Calculated properties

[PBEsol on r2SCAN geometries] Si(110) with one H on every top Si atom and 1.6 per nm² of further H added, recoil ejection of SiH2 from the surface, entire SiH₂ fragment knocked perpendicularly away from the surface, initially held by 2 Si–Si bonds with its Si atom 1.30 Å lower than the highest atom, lateral cell area 1.25 nm², 0 K (remark: the same calculation in r2SCAN missed its lab check on differences between elements' cohesive energies): energy required to fully detach neutral SiH₂ without re-optimisation of either fragment = 5.28 eV
[RPBE on r2SCAN geometries] initially bare Al(111), then modified (added Br: 1.2 per nm²), recoil ejection of Br from the surface, kick along the outward normal to the Br atom, which has 1 Br-Al bond to the surface and is outermost, 0.83 nm² cell at 0 K (remark: the same calculation in r2SCAN missed its lab check on differences between elements' cohesive energies): single-point removal energy of neutral Br with no geometry optimization = 2.73 eV
[RPBE on r2SCAN geometries] rearranged form of bare monoclinic HfO2(001), then modified (added HCl: 0.9 per nm²), recoil ejection of Hf from the surface, outward normal recoil of Hf (5 Hf-O, 1 Hf-Cl surface bonds, depth 1.97 Å below the top atom), cell area 1.06 nm², 0 K (remark: not checked against measurements): single-point removal energy of neutral Hf with no geometry optimization = 22.04 eV
[RPBE on r2SCAN geometries] a-Si₃N₄ with NH₂ and NH (reconstructed) + 0.9 HCl nm⁻², recoil ejection of Cl from the surface, Cl atom 0.42 Å below the topmost atom, with 1 Cl-Si bond to the surface, recoil along the outward surface normal, 1.16 nm² cell, 0 K (remark: not checked against measurements; a learned potential made the glass): single-point removal energy of neutral Cl with no geometry optimization = 4.66 eV
[r²SCAN] initially clean Cu(110) surface with Br at a coverage of 2.8 × 10¹⁴ cm⁻², recoil ejection of Br from the surface, outermost surface Br, 2-fold coordinated to Cu, kicked straight out along the normal, lateral cell area 0.72 nm², 0 K (remark: this method missed its lab check on differences between elements' cohesive energies): single-point removal energy of neutral Br with no geometry optimization = 3.43 eV